Simulation summary

Compound, System, Method, Remark, Result
the reaction Al(CH3)2Cl* → Al(CH3)2* + Cl* on Al/Ni-terminated NiAl(110) precovered with 7.5 Cl per nm², 0.94 nm² cell, harmonic transition-state theory on rev-vdW-DF2, "this method missed its lab check on clean surfaces' barriers; no saddle was found on the path; may be too fast, as any rise to the separated fragments isn't counted", "log₁₀ of the reaction probability per gas-surface collision at 300 °C, without blocking by the layer -11.5"
the reaction HI* → H* + I* on Ru(0001) precovered with 9.8 CO per nm², 1.02 nm² cell, harmonic transition-state theory on RPBE//rev-vdW-DF2, any barrier to entering the layer is left out; the saddle is mainly another motion than the bond's breaking, "log₁₀ of the reaction probability per gas-surface collision at 300 °C, without blocking by the layer -8.2"
the reaction Co(acac)2* → Co(CH3C(O)CHC(CH2)O)(acac)* + H* on Si-terminated CoSi2(111) precovered with 2.7 acac per nm², "1.49 nm² cell, acac: acetylacetonate", harmonic transition-state theory on rev-vdW-DF2, "this method missed its lab check on clean surfaces' barriers; the barrier may be far too high, as the path may not begin at the reactant's lowest pose; the surface itself rearranges; the layer rearranges into a higher form than its reference, and a lower one may exist; the search may have missed a lower arrangement of the layer; may be too fast, as any rise to the separated fragments isn't counted", "log₁₀ of the reaction probability per gas-surface collision at 300 °C, without blocking by the layer -14.2"
reaction MoH2Cp2* → MoHCp2* + H* on Mo(110) precovered with 10.3 CO per nm², 1.75 nm² cell, harmonic transition-state theory on rev-vdW-DF2, "this method missed its lab check on clean surfaces' barriers; any barrier to entering the layer is left out; may be too fast, as any rise to the separated fragments isn't counted", "log₁₀ of the reaction probability per gas-surface collision at 300 °C, without blocking by the layer 0.0"
reaction Rh(C2H4)2(Cp)* → Rh(C2H4)2* + (Cp)* on Rh(211) precovered with 7.9 NH per nm², 1.78 nm² cell, harmonic transition-state theory on optB88-vdW//rev-vdW-DF2, "the same calculation in rev-vdW-DF2 missed its lab check on clean surfaces' barriers; any barrier to entering the layer is left out; may be too fast, as any rise to the separated fragments isn't counted", "log₁₀ of the reaction probability per gas-surface collision at 300 °C, without blocking by the layer -7.3"
dissociation of adsorbed Ni(CH2CHCH2)2 into Ni(CH2CHCH2)(CH2CCH2)* and H* on Si-terminated NiSi2(111) bearing 5.2 CH3 per nm², 1.15 nm² cell, harmonic transition-state theory on RPBE//rev-vdW-DF2, "the surface itself rearranges; may be too fast, as any rise to the separated fragments isn't counted", "log₁₀ of the reaction probability per gas-surface collision at 300 °C, without blocking by the layer -25.4"
HCOOH* decomposition to COOH* and H* on the (211) face of iridium carrying 1.6 acetylacetonate groups per square nanometer, "1.82 nm² cell, acac: acetylacetonate", harmonic transition-state theory on r²SCAN+rVV10//rev-vdW-DF2, "the same calculation in rev-vdW-DF2 missed its lab check on clean surfaces' barriers; the layer has a lower arrangement that the search missed; counts from the reactant's rearranged layer; the top may be too high, as its layer is in a higher form than the reactant's; the search may have missed a lower arrangement of the layer; any barrier to entering the layer is left out", "log₁₀ of the reaction probability per gas-surface collision at 300 °C, without blocking by the layer 0.0"
reaction Ru(chd)(CO)3* → Ru(CO)3* + chd* on Al-terminated RuAl(100) precovered with 22.3 Ru per nm², "1.61 nm² cell, chd: 1,3-cyclohexadiene", harmonic transition-state theory on rev-vdW-DF2, "this method missed its lab check on clean surfaces' barriers; the barrier may be too high, as the path starts above the reactants' lowest state; the program warned about an electronic state; the search may have missed a lower arrangement of the layer; may be too fast, as any rise to the separated fragments isn't counted", log10 of the probability of reaction per surface impingement from the gas at 300 °C 0.0